crystal & symmetry & system & method & remark & result \\
\hline
TiSi & Pnma & F migration by the interstitial mechanism & RPBE on rescaled r²SCAN geometries & not checked against measurements & migration barrier for diffusion in three dimensions (without zero-point energy) 1.39 eV; migration barrier for diffusion in three dimensions (with zero-point energy from r2SCAN) 1.37 eV \\
monoclinic InGaZnO$_4$ & P2/m, #10 & Sn-on-Ga substitution, Ga and Zn ordered in rows, charge +1, atom: Ga with 5 O at 1.88 to 2.25 Å, 3.2 Å from the defect & HSE06 ΔSCF on r²SCAN geometries & such values missed their lab check, which had only other elements & core-level Ga 2p binding-energy shift (relative to the perfect crystal) 0.55 eV \\
single Fe atom on freestanding monolayer 1H-MoTe$_2$ with a V_Mo defect & - & - & RPBE on r²SCAN+rVV10 geometries & the same calculation in r2SCAN+rVV10 missed its lab check & binding energy (at its deepest site, against the free atom, positive if bound) 6.45 eV; energy relative to an adatom on the pristine sheet (at its deepest site) -5.47 eV \\
AlN(10-10) with NH$_2$ on every surface Al and H on every surface N, one per atom & - & reaction N-H* + SiH(NMe2)3 → N-SiH(NMe2)2* + HNMe2 (first ligand exchange), surface cell area 0.93 nm² & RPBE//r²SCAN+rVV10 & r2SCAN+rVV10 missed its lab check on barriers; other bonds change too & activation barrier (from the adsorbed state) 2.07 eV; transition-state energy (relative to the separated reactants) 2.60 eV; reverse barrier (from the adsorbed products) 2.00 eV; overall barrier (largest rise from any state to a later one, desorption included) 2.60 eV \\
Hf(NH$_2$)Cl$_2$ adsorbed on the Hf/N-terminated HfN(100) surface & - & - & optB88-vdW//rev-vdW-DF2 & the same calculation in rev-vdW-DF2 missed its lab check & formation energy (against Hf(s), HCl(g), NH3(g) and H2(g)) -6.18 eV \\
vapor-phase conversion of MoO$_2$Br$_2$ and SiCl$_3$ into MoO$_2$Br and SiBrCl$_3$ by an abstraction mechanism & - & - & r²SCAN-D4//ωB97X-D3(BJ) & the same calculation in ωB97M-V missed its lab check on transition metals' reaction enthalpies & reaction enthalpy at 298 K -3.2 kJ/mol \\
gas-phase reaction BCl2(NHMe) → BHCl2 + HN=CH2 & - & - & transition-state theory on ωB97M(2)//PBE0-D3(BJ) & not checked against measurements & log10 of the high-pressure rate constant in s⁻¹ (200 °C) -18.1; log10 of the high-pressure rate constant in s⁻¹ (300 °C) -12.6; log10 of the high-pressure rate constant in s⁻¹ (400 °C) -8.8 \\
reaction MoO(Cp)* → MoO* + (Cp)* on Mo(321) & - & - & harmonic transition-state theory on optB88-vdW//rev-vdW-DF2 & the same calculation in rev-vdW-DF2 missed its lab check on barriers & log10 of the forward rate constant in s⁻¹ (200 °C) 8.3; log10 of the forward rate constant in s⁻¹ (300 °C) 9.1; log10 of the forward rate constant in s⁻¹ (400 °C) 9.7; log10 of the backward rate constant in s⁻¹ (300 °C, per site at unit coverages) 5.4 \\
protolytic cleavage of a ligand from Zn(C$_2$H$_5$)$_2$ by CH$_3$CH(CH$_3$)OH yielding Zn(CH$_3$CH(CH$_3$)O)(C$_2$H$_5$) and C$_2$H$_6$ in the gas phase & - & - & ωB97X-D3(BJ) & - & reaction entropy at 298 K and 1 bar -19.7 J/(mol K); zero-point contribution to the reaction enthalpy 0.9 kJ/mol \\
cubic SrTiO3 & Pm-3m & interstitial Cu & r²SCAN with HSE06 band edges & a lower state may be missing; less sure for a partly filled d or f shell; the host's gap is unsure & transition level above valence band (+3/+2) 1.24 eV; transition level below conduction band (+3/+2) 2.09 eV; transition level above valence band (+2/+1) 2.27 eV; transition level below conduction band (+2/+1) 1.06 eV \\
individual Cu atom on the (211) surface of W & - & - & transition-state theory on RPBE with PBEsol's prefactor & the same calculation in r2SCAN+rVV10 missed its lab check on barriers & rate per path of hopping in the second easiest direction (25 °C) 10 s⁻¹; rate per path of hopping in the second easiest direction (100 °C) 2000 s⁻¹; rate per path of hopping in the second easiest direction (250 °C) 810000 s⁻¹; rate per path of hopping in the second easiest direction (400 °C) 2.3e+07 s⁻¹ \\
initially bare Cu(111), after adding 9.1 Cl per nm² & - & one impact of a neutral 25 eV Ar atom, incident along the normal, aimed at a point 0.1 Å from the middle of the widest gap between the top atoms, on a line that passes 0.09 Å from Cu 0.5 Å below the top and 1.39 Å from Cu 2.5 Å below the top, slab at 0 K & r²SCAN molecular dynamics & one trajectory, not a mean & greatest depth of the Ar (below the host's highest atom, negative above it) -0.73 Å; closest approach of the projectile to any Cl atom 3.08 Å; closest approach of the projectile to any Cu atom 1.38 Å; greatest recoil energy of any of the slab's Cu atoms 18.35 eV; greatest recoil energy of any of the slab's Cl atoms 0.03 eV \\